Computed values

- Li2Sc2Te3Se [No. 160]: revPBE (remark: doubtful: the cell and its end members may not have kept one structure) excess enthalpy over a mechanical mixture of R3m LiScTe2 and R3m LiScSe2 15.61 meV per atom
- Li2Sc2TeSe3 [R3m]: PET-OMat-S+D3(BJ) (machine-learned potential) (remark: doubtful: the cell and its end members may not have kept one structure) excess enthalpy over a mechanical mixture of R3m LiScTe2 and R3m LiScSe2 6.523 meV per atom
- LiScTeSe [No. 160]: PBEsol (remark: doubtful: the cell and its end members may not have kept one structure) excess enthalpy over a mechanical mixture of R3m LiScTe2 and R3m LiScSe2 10.99 meV per atom